Ti_Hf in an amorphous-HfO2 stack with TiN(001) electrodes on both sides, 8.7 Å from the electrode's outer plane at interface 2, in the amorphous HfO2, at a site bonded to 6 O, 8.6×10¹³ per cm² / LAK (remark: one site in one model; not checked against measurements) / defect formation energy with EF at the electrode Fermi level, relative to bulk hcp Ti and hcp Hf 0.71 eV